Cs3Hg2CdF9 [P-3m1]; DFT (r2SCAN); 2p orbital population per F atom (occupied states): 5.8; occupied F 2p band centre relative to the VBM: -2.43 eV
Y5Bi4As [I4/mmm]; r2SCAN+rVV10; 4d orbital population per Y atom (occupied states): 1.9; 6s orbital population per Bi atom (occupied states): 1.6; normalized first moment of the occupied Bi 6s projected density of states about E_F: -10.81 eV; 6p orbital population per Bi atom (occupied states): 3.9; normalized first moment of the occupied Bi 6p projected density of states about E_F: -2.27 eV; 4s orbital population per As atom (occupied states): 1.6
Sc3CSb [Cmmm]; DFT (r2SCAN); 5p orbital population per Sb atom (occupied states): 4.0; normalized first moment of the occupied Sb 5p projected density of states about E_F: -3.57 eV
Cu2MnV3(PO4)6 [P1]; r2SCAN+U; 3d orbital population per Cu atom (occupied states): 9.4; normalized first moment of the occupied Cu 3d projected density of states about E_F: -1.89 eV; 3d orbital population per Mn atom (occupied states): 4.8; normalized first moment of the occupied Mn 3d projected density of states about E_F: -4.59 eV; 3d orbital population per V atom (occupied states): 2.9; normalized first moment of the occupied V 3d projected density of states about E_F: -4.46 eV
NbCoRhPd [Pmmm]; DFT (r2SCAN); 4d orbital population per Pd atom (occupied states): 9.1; normalized first moment of the occupied Pd 4d projected density of states about E_F: -4.06 eV
Cu2GaAlO2(AsO4)2 [P21]; r2SCAN+U; 3d orbital population per Cu atom (occupied states): 9.2; occupied Cu 3d band centre relative to the VBM: -2.84 eV; 4s orbital population per Ga atom (occupied states): 0.5; occupied Ga 4s band centre relative to the VBM: -5.96 eV; 4p orbital population per Ga atom (occupied states): 0.8; occupied Ga 4p band centre relative to the VBM: -3.67 eV
Cs3BaHg2Cl9 [P-3m1]; r2SCAN+rVV10; 5p orbital population per Cs atom (occupied states): 6.0; occupied Cs 5p band centre relative to the VBM: -6.68 eV; 5p orbital population per Ba atom (occupied states): 6.0; occupied Ba 5p band centre relative to the VBM: -10.89 eV; 5d orbital population per Hg atom (occupied states): 10; occupied Hg 5d band centre relative to the VBM: -5.33 eV
La2Pd5Si3 [Cmc21]; DFT (r2SCAN); 3p orbital population per Si atom (occupied states): 2.8; normalized first moment of the occupied Si 3p projected density of states about E_F: -3.26 eV
C6H12N2NiO6 [P21]; r2SCAN+U+rVV10; 2p orbital population per N atom (occupied states): 4.1; occupied N 2p band centre relative to the VBM: -5.49 eV; 1s orbital population per H atom (occupied states): 0.6; occupied H 1s band centre relative to the VBM: -6.19 eV; 3d orbital population per Ni atom (occupied states): 8.2; occupied Ni 3d band centre relative to the VBM: -3.01 eV
Co(SO4)F [P-1]; r2SCAN+U; 2p orbital population per F atom (occupied states): 5.7; occupied F 2p band centre relative to the VBM: -3.21 eV
Ca3Au2Zn3 [Cmcm]; DFT (r2SCAN); 5d orbital population per Au atom (occupied states): 9.8; normalized first moment of the occupied Au 5d projected density of states about E_F: -4.90 eV; 3d orbital population per Zn atom (occupied states): 10; normalized first moment of the occupied Zn 3d projected density of states about E_F: -7.46 eV
CsMnInCl4 [P21/m]; r2SCAN+U+rVV10; 5p orbital population per Cs atom (occupied states): 6.0; occupied Cs 5p band centre relative to the VBM: -7.27 eV; 3d orbital population per Mn atom (occupied states): 5.2; occupied Mn 3d band centre relative to the VBM: -3.13 eV; 5s orbital population per In atom (occupied states): 1.9; occupied In 5s band centre relative to the VBM: -2.08 eV
LaRhPt2 [R-3m]; DFT (r2SCAN); 5d orbital population per Pt atom (occupied states): 8.9; normalized first moment of the occupied Pt 5d projected density of states about E_F: -3.64 eV
CsRbSbF5 [Cmcm]; DFT (r2SCAN); 5p orbital population per Cs atom (occupied states): 5.9; occupied Cs 5p band centre relative to the VBM: -6.43 eV; 4p orbital population per Rb atom (occupied states): 6.0; occupied Rb 4p band centre relative to the VBM: -8.67 eV; 5s orbital population per Sb atom (occupied states): 1.5; occupied Sb 5s band centre relative to the VBM: -5.20 eV
K2NaPuF8 [I4/mmm]; r2SCAN+U; 2p orbital population per F atom (occupied states): 5.5; occupied F 2p band centre relative to the VBM: -1.52 eV
LiLa(CO3)2 [C2/c]; DFT (r2SCAN); 2p orbital population per O atom (occupied states): 4.7; occupied O 2p band centre relative to the VBM: -2.95 eV
quaternary Heusler MnFeCoSi; DFT (r2SCAN); 3d orbital population per Mn atom (occupied states): 5.8; normalized first moment of the occupied Mn 3d projected density of states about E_F: -2.49 eV; 3d orbital population per Fe atom (occupied states): 7.1; normalized first moment of the occupied Fe 3d projected density of states about E_F: -1.77 eV; 3d orbital population per Co atom (occupied states): 8.0; normalized first moment of the occupied Co 3d projected density of states about E_F: -2.15 eV
V4AuGeC2 [P-6m2]; DFT (r2SCAN); 3d orbital population per V atom (occupied states): 3.9; normalized first moment of the occupied V 3d projected density of states about E_F: -2.76 eV; 5d orbital population per Au atom (occupied states): 9.6; normalized first moment of the occupied Au 5d projected density of states about E_F: -4.99 eV; 4s orbital population per Ge atom (occupied states): 1.4; normalized first moment of the occupied Ge 4s projected density of states about E_F: -9.28 eV
CaLaNi2Al4 [Amm2]; DFT (r2SCAN); 3p orbital population per Al atom (occupied states): 2.4; normalized first moment of the occupied Al 3p projected density of states about E_F: -2.72 eV
C6H6ClNO2 [P21/m]; r2SCAN+rVV10; 2p orbital population per N atom (occupied states): 3.2; occupied N 2p band centre relative to the VBM: -6.41 eV; 3p orbital population per Cl atom (occupied states): 5.7; occupied Cl 3p band centre relative to the VBM: -0.42 eV
Na3Hg2 [P42/mnm]; DFT (r2SCAN); 5d orbital population per Hg atom (occupied states): 10; normalized first moment of the occupied Hg 5d projected density of states about E_F: -7.54 eV
Cs2Na3InO4 [P21/c]; DFT (r2SCAN); 2p orbital population per O atom (occupied states): 5.2; occupied O 2p band centre relative to the VBM: -0.73 eV
Ta2NbTe2Se4 [P3m1]; r2SCAN+rVV10; 5d orbital population per Ta atom (occupied states): 3.8; 4d orbital population per Nb atom (occupied states): 4.3; normalized first moment of the occupied Nb 4d projected density of states about E_F: -2.19 eV; 5s orbital population per Te atom (occupied states): 1.8; normalized first moment of the occupied Te 5s projected density of states about E_F: -11.02 eV; 5p orbital population per Te atom (occupied states): 4.1
K2PtBr4 [P4/mmm]; r2SCAN+rVV10; 3p orbital population per K atom (occupied states): 6.0; occupied K 3p band centre relative to the VBM: -12.75 eV; 5d orbital population per Pt atom (occupied states): 8.8; occupied Pt 5d band centre relative to the VBM: -1.57 eV; 4p orbital population per Br atom (occupied states): 5.5; occupied Br 4p band centre relative to the VBM: -2.44 eV